Simulation summary

[hybrid DFT (HSE06)] monoclinic ordered KAuI₀.₅Cl₁.₅ (space group Cm) (remark: doubtful: it includes the strain energy of another functional's geometry): formation energy referenced to the R3̄m phases of KAuCl₂ and KAuI₂ = 13.79 meV atom⁻¹